{"compound": "trigonal Al3Ni2", "space_group": "No. 164", "system": "antimony atom occupying a nickel lattice site", "method": "RPBE on r²SCAN geometries", "remark": "not checked against measurements; may not be converged with the cell's size", "solution energy of Sb relative to bulk Sb and bulk Ni [eV]": 3.37}